Computed values

According to rev-vdW-DF2, W-substitutional Nb in freestanding ML 2H-WSe2 (remark: depends on the cell's size; a carrier spreads over the cell; a lower bound, as the guest's own compounds aren't counted; not checked against measurements) has a formation energy when neutral (W-rich, with Nb from bcc Nb) of -0.81 eV and a formation energy when neutral (Se-rich, with Nb from bcc Nb) of -2.29 eV.
At the r²SCAN+rVV10 level, S vacancy filled by CH2 in a freestanding 2H-MoS2 monolayer (remark: a lower bound, as the guest's own compounds aren't counted; not checked against measurements) shows a formation energy when neutral (Mo-rich, with C from graphite and H from H2 gas) of 0.78 eV and a formation energy when neutral (S-rich, with C from graphite and H from H2 gas) of 2.17 eV.
At the r²SCAN+rVV10 level, W-substitutional Ni in freestanding ML 2H-WS2 (remark: a lower bound, as the guest's own compounds aren't counted; not checked against measurements) shows a formation energy when neutral (W-rich, with Ni from fcc Ni) of 4.44 eV and a formation energy when neutral (S-rich, with Ni from fcc Ni) of 1.89 eV.
According to r²SCAN+rVV10, Bi on Te's site in free-standing monolayer 2H-MoTe2 (remark: a lower bound, as the guest's own compounds aren't counted; not checked against measurements) has a formation energy when neutral (Mo-rich, with Bi from solid Bi) of 1.21 eV and a formation energy when neutral (Te-rich, with Bi from solid Bi) of 1.54 eV.
At the r²SCAN+rVV10 level, Y on Mo's site in free-standing monolayer 2H-MoSe2 (remark: a lower bound, as the guest's own compounds aren't counted; not checked against measurements) shows a formation energy when neutral (Mo-rich, with Y from hcp Y) of 0.11 eV and a formation energy when neutral (Se-rich, with Y from hcp Y) of -1.94 eV.
According to rev-vdW-DF2, Se_N in free-standing monolayer h-BN (remark: depends on the cell's size; a lower bound, as the guest's own compounds aren't counted; not checked against measurements) has a formation energy when neutral (B-rich, with Se from solid Se) of 3.05 eV and a formation energy when neutral (N-rich, with Se from solid Se) of 5.60 eV.